| Crystal | Symmetry | System | Method | Largest local magnetic moment (spin contribution) [μ_B] |
|---|---|---|---|---|
| monoclinic CoSn2I6 | C2/m, monoclinic | on the lattice of CoPb2I6 | DFT-LDA | 2.260 |